AlH(CH3)Cl/γ-TiAl(110) (Al-terminated) by rev-vdW-DF2 (remark: this method missed its lab check) => E_ads (negative if bound) -1.78 eV, ΔE_form (ref. Al(s), CH4(g), HCl(g), H2(g)) -1.81 eV